First-principles data

According to PBEsol, Ge substituting for Ga (GeGa) in a sheet of GaSF (1 in 12) has a substitutional energy of 1.87 eV.
According to PET-MAD-S 1.6 (machine-learned potential), Sn substituting for P (SnP) (next to 2 Nb and 4 Ta) in triclinic ordered Ta₀.₅Nb₀.₅As₀.₅P₀.₅ (P1, #1) (1 in 12) has a substitutional energy of 2.97 eV.
At the HSE06 level, Be substituting for Cd (BeCd) in chalcopyrite CdSiP₂ (1 in 8) (remark: doubtful: it includes the strain energy of another functional's geometry) shows a substitutional energy of 0.11 eV.
At the HSE06 level, O substituting for P (OP) in tetragonal Al₂PBi (I4̄2d, #122) (1 in 8) (remark: doubtful: it includes the strain energy of another functional's geometry) shows a substitutional energy of -0.74 eV.
According to HSE06, Cu substituting for Zn (CuZn) (site 2 of 2) in tetragonal BeZn₄S₅ (I4̄m2, #119) (1 in 20) (remark: doubtful: it includes the strain energy of another functional's geometry) has a substitutional energy of 1.97 eV.
According to PBEsol, S substituting for P (SP) in tetragonal ordered GaP₀.₂₅As₀.₇₅ (P4̄m2, #115) (1 in 4) has a substitutional energy of 0.33 eV.
At the PBEsol level, Pb substituting for Bi (PbBi) in tetragonal BaPd₄BiP₂ (P4/mmm, #123) (1 in 4) shows a substitutional energy of 0.02 eV.
According to SG4, Sc substituting for Zr (ScZr) (site 4 of 4) in trigonal Zr₅Te₆ (P3̄m1, #164) (1 in 15) (remark: doubtful: it includes the strain energy of another functional's geometry) has a substitutional energy of -0.49 eV.
According to r²SCAN+D3(BJ)-ATM, Ti substituting for Zn in stannite Cu2ZnSiTe4 (I-42m) (1 in 5) has a substitutional energy of 0.21 eV.
According to r2SCAN, Zn substituting for Ta (ZnTa) in trigonal TaB₂ (P3̄m1, #164) (1 in 18) has a substitutional energy of 2.67 eV.
At the HSE06+D3(BJ) level, Se substituting for S (SeS) (site 1 of 4) in monoclinic TaSn₃S₈ (P2/m, #10) (1 in 16) shows a substitutional energy of 0.33 eV.
According to SCAN, Sn substituting for Ge (SnGe) in tetragonal Cs₂GeClBr₅ (I4mm, #107) (1 in 4) (remark: doubtful: it includes the strain energy of another functional's geometry) has a substitutional energy of -1.27 eV.
According to SCAN, Zr substituting for Ta (ZrTa) (site 2 of 2) in tetragonal Ti₃Ta₂NbRu₆ (P4mm, #99) (1 in 4) (remark: doubtful: it includes the strain energy of another functional's geometry) has a substitutional energy of -0.68 eV.
At the r2SCAN level, Li substituting for Ga (LiGa) (next to 5 Ga) in tetragonal CePdGa₆ (P4/mmm, #123) (1 in 24) (remark: doubtful) shows a substitutional energy of -0.28 eV.
At the r²SCAN-L level, Mo substituting for Ta (MoTa) in orthorhombic TaNbCo₃Cu (Amm2, #38) (1 in 6) (remark: doubtful: it includes the strain energy of another functional's geometry) shows a substitutional energy of 0.47 eV.
According to HSE06, N substituting for O (NO) (site 2 of 3) in trigonal Pb₃Hf₂SnO₉ (P3m1, #156) (1 in 18) (remark: doubtful: it includes the strain energy of another functional's geometry) has a substitutional energy of 5.44 eV.
According to PET-OMat-S (machine-learned potential), Hg substituting for Al in Y3AlC (Pm-3m) (1 in 8) has a substitutional energy of 0.09 eV.
According to r2SCAN, Ge substituting for Bi (GeBi) (5-fold site) in triclinic SrPd₂Bi₂ (P1̄, #2) (1 in 12) has a substitutional energy of -0.21 eV.
According to r2SCAN, Ba substituting for Rb in RbNaMg2P2 (P4mm) (1 in 8) has a substitutional energy of -0.01 eV.
At the HSE06+D3(BJ) level, vanadium substituting for Bi (3-fold site) in laitakarite (Bi₄Se₃) (1 in 16) (remark: doubtful: it includes the strain energy of another functional's geometry) shows a substitutional energy of 1.09 eV.
According to PET-OMAD-S (machine-learned potential), Sn substituting for Sb (SnSb) in orthorhombic GaAl₂P₂Sb (Imm2, #44) (1 in 5) has a substitutional energy of 0.78 eV.
At the HSE06 level, K substituting for Ba (KBa) in cubic BaYB₁₂ (Fm3̄m, #225) (1 in 4) shows a substitutional energy of 1.69 eV.
At the PET-OMAD-S (machine-learned potential) level, Ge substituting for As (GeAs) in tetragonal BaTaRuAs₂ (I4̄m2, #119) (1 in 10) shows a substitutional energy of 0.71 eV.
At the r2SCAN level, Ag substituting for Hg (AgHg) in cubic ordered Hg₀.₂₅Zn₀.₇₅S (P4̄3m, #215) (1 in 4) shows a substitutional energy of 0.96 eV.
According to r2SCAN, Sb substituting for P (site 1 of 2) in NaYP2O7 (P21) (1 in 8) has a substitutional energy of 5.23 eV.
According to MACE-MPA-0 (machine-learned potential), O substituting for C (OC) in Ti₂AlC MAX phase (P6₃/mmc, #194) (1 in 8) has a substitutional energy of -3.26 eV.
At the PBEsol level, Cl substituting for Te (site 2 of 4) in Hg2ZnSTe2 (Cm) (1 in 12) (remark: doubtful) shows a substitutional energy of -0.77 eV.
According to HSE06+D3(BJ), Se substituting for Te (SeTe) (site 3 of 3) in 1T'-TaTe₂ (C2/m, #12) (1 in 18) has a substitutional energy of -0.70 eV.
At the LDA level, P substituting for Te (PTe) (3-fold site) in rhombohedral GeBi₂Te₄ (R3̄m, #166) (1 in 16) (remark: doubtful: it includes the strain energy of another functional's geometry) shows a substitutional energy of 0.96 eV.
At the PBEsol level, Sb substituting for Sn (SbSn) in rhombohedral SrSnS₃ (R3̄, #148) (1 in 6) shows a substitutional energy of 1.01 eV.
According to HSE06, Co substituting for Be (CoBe) in zinc blende BeTe (1 in 16) (remark: doubtful: it includes the strain energy of another functional's geometry) has a substitutional energy of 0.19 eV.
According to LDA, Mg substituting for Al (Mg_Al) in monoclinic AlVO₄ (P2/c, #13) (1 in 4) (remark: doubtful: it includes the strain energy of another functional's geometry) has a substitutional energy of 3.44 eV.